r²SCAN+D4 run on rhombohedral P3N3Cl6 in R32, rhombohedral finished: E_form = -0.72 eV per atom; vs observed: P4N4Cl8 (phase not stated): formation enthalpy = -259.2 kcal/mol (relative to white phosphorus)